DFT results

| crystal | case | theory | remark | O 1s binding energy relative to the average for oxygen in the defect-free film [eV] |
|---|---|---|---|---|
| amorphous-phase InGaZnO4 | O atom (neighbours Ga at 2.04 Å (which has 5 O), In at 2.08 Å (5 O), In at 2.09 Å (5 O), Zn at 2.26 Å (5 O); 2.48 Å from the defect) at interstitial H (charge -1; as H on metal; nearest metals Zn at 1.6 Å, Ga at 1.8 Å, Ga at 2.7 Å, In at 3.1 Å and Ga at 3.3 Å) | HSE06 ΔSCF on r²SCAN geometries | not checked against measurements; a learned potential made the glass; usually not the lowest form at this charge; without the cell's charged background, about 0.2 eV higher per unit of positive charge | -0.37 |